Calculated properties

At the DFT-r2SCAN level, tetragonal MgGa2Sn [#123] shows a mean Bader effective charge QB of Mg of 1.55 e, a mean Bader effective charge QB of Ga of -0.50 e and a mean Bader effective charge QB of Sn of -0.54 e.
At the DFT-r2SCAN level, monoclinic Li3Cr2PuS6 [#12] shows an average volume per atom of 17.6 Å³ per atom.
According to r²SCAN+rVV10, rhombohedral Y2InAs [#166] has a formation energy from the elements of -1.12 eV per atom.
At the DFT-r2SCAN level, orthorhombic Pd6Au5Zn [#65] shows a main component Vzz of the EFG tensor at Zn of 0.17 ×10²¹ V/m², a Zn quadrupolar asymmetry parameter ηQ of 0.69, a magnitude of the Zn quadrupole coupling constant of 0.515 MHz and a highest nuclear quadrupole resonance frequency of zinc of 0.143 MHz.
At the DFT-r2SCAN level, tetragonal Cu3Te2 [#99] shows a formation energy from the elements of -0.04 eV per atom.
At the DFT-HSE06 level, NpI2Br2 [P2/m] shows a calculated band gap Eg of 1.69 eV.
According to r²SCAN+U, In2VO5 [Cmcm] has a hole effective mass along c of 8.3 m_0, a hole effective mass along [010] of 18 m_0 and an effective hole mass parallel to a of 20 m_0.
At the DFT-r2SCAN level, orthorhombic Ti3CO2 [#70] shows a main component Vzz of the EFG tensor at C of 0.19 ×10²¹ V/m² and a C quadrupolar asymmetry parameter ηQ of 0.27.
According to r²SCAN+rVV10, orthorhombic LaSbTe [#62] has a ρλ along the worst axis of 894 ×10⁻¹⁶ Ω m².
At the r²SCAN with spin–orbit coupling level, NaTlHg2Cl8 [P-1] shows a SOC-induced valence-band spin splitting of 0.00 meV, a valence-band spin-splitting coefficient α of 0.00 eV Å, a spin-splitting energy ΔE (CB) of 0.00 meV and a k-linear conduction-band spin-splitting coefficient of 0.00 eV Å.
According to r²SCAN+rVV10, monoclinic K6HBr3Cl2 [#12] has a main component Vzz of the EFG tensor at H of -0.007 ×10²¹ V/m², a H quadrupolar asymmetry parameter ηQ of 0.41, a magnitude of the H quadrupole coupling constant of 0.0005 MHz, a highest nuclear quadrupole resonance frequency of hydrogen of 0.0004 MHz, a main component Vzz of the EFG tensor at Cl of -0.88 ×10²¹ V/m² and a Cl quadrupolar asymmetry parameter ηQ of 0.01.
According to DFT-r2SCAN, orthorhombic Fe2PtAu [#47] has an ε1 at 633 nm of -6.3 and an imaginary part of the dielectric function at 633 nm of 23.
At the DFT-r2SCAN level, tetragonal W2Ga5 [#127] shows a main component Vzz of the EFG tensor at W of -23.6 ×10²¹ V/m² and a W quadrupolar asymmetry parameter ηQ of 0.35.
According to DFT-r2SCAN, Y2Ir2In3 [C2/m] has a mean imaginary dielectric constant ε₂ due to interband transitions at wavelengths of 800 to 2500 nm of 30.
At the r²SCAN+rVV10 level, monoclinic C4H7LiO2 [#14] shows a second-order elastic constant C11 of 22.7 GPa, a second-order elastic constant C12 of 9.4 GPa, a second-order elastic constant C13 of 10.7 GPa, a second-order elastic constant C22 of 28.9 GPa, a second-order elastic constant C23 of 10.3 GPa and a second-order elastic constant C33 of 15.7 GPa.
According to DFT-r2SCAN, La2Ag [I4/mcm] has an ωp of 3.35 eV, an rms band velocity at the Fermi level of 3.45 ×10⁵ m/s, a ρ·λ of 16.0 ×10⁻¹⁶ Ω m², a minimum plasma energy ħω_p of 3.08 eV, a max. plasma freq. of 3.84 eV and a resistivity–mean free path product along the best axis of 12.1 ×10⁻¹⁶ Ω m².
At the GW (G0W0 from HSE06) level, monoclinic Ag2HgSnTeSe3 [#8] shows a QP weight at the VBM of 0.71 and a QP renormalization factor Z_CBM of 0.73.
At the r²SCAN+rVV10 level, C14H8CdN4O4 [P21/c] shows a second-order elastic constant C11 of 30.0 GPa, a second-order elastic constant C12 of 38.8 GPa, a second-order elastic constant C13 of 35.0 GPa, a second-order elastic constant C22 of 109 GPa, a second-order elastic constant C23 of 40.0 GPa and a second-order elastic constant C33 of 77.0 GPa.
At the DFT-HSE06 level, Na3TiV3O8 [C2/m] shows a calculated direct band gap of 2.75 eV.
According to DFT-r2SCAN, Ti2NbPt3 [Imma] has a second-order elastic constant C11 of 286 GPa, a second-order elastic constant C12 of 162 GPa, a second-order elastic constant C13 of 191 GPa, a second-order elastic constant C22 of 373 GPa, a second-order elastic constant C23 of 164 GPa and a second-order elastic constant C33 of 290 GPa.
At the DFT-r2SCAN level, tetragonal Ni5PdSbTe2 [#107] shows an occupation n_3d per Ni atom of 8.9, a centre of gravity of the occupied Ni 3d states with respect to the Fermi energy of -1.96 eV, an occupation n_4d per Pd atom of 9.3, a centre of gravity of the occupied Pd 4d states with respect to the Fermi energy of -3.09 eV, an occupation n_5s per Sb atom of 1.6 and a centre of gravity of the occupied Sb 5s states with respect to the Fermi energy of -11.13 eV.
According to DFT-r2SCAN, Cu6Au5Sb [Immm] has a mean Bader effective charge QB of Cu of 0.32 e, a mean Bader effective charge QB of Au of -0.42 e and a mean Bader effective charge QB of Sb of 0.19 e.
According to DFT-r2SCAN, cubic Ca12MgZn6 [#204] has a main component Vzz of the EFG tensor at Ca of 1.29 ×10²¹ V/m², a Ca quadrupolar asymmetry parameter ηQ of 0.48, a magnitude of the Ca quadrupole coupling constant of 1.27 MHz, a highest nuclear quadrupole resonance frequency of calcium of 0.266 MHz, a main component Vzz of the EFG tensor at Mg of 0.00 ×10²¹ V/m² and a main component Vzz of the EFG tensor at Zn of 2.85 ×10²¹ V/m².
According to r²SCAN+rVV10, monoclinic KCr5Te6Se2 [#12] has a volume magnetization μ0M of 0.49 T and a spin polarisation at the Fermi level of 93 %.